DFT results

We ran HSE06 hybrid DFT on SrCa3Pb2 (space group Pn-3m) and found that its computed band gap E_g is 0.9 eV.
When Cs2AgCoI6 (space group Fm-3m) (spin polarisation off) is calculated with r2SCAN meta-GGA, the computed band gap E_g is 0.1 eV.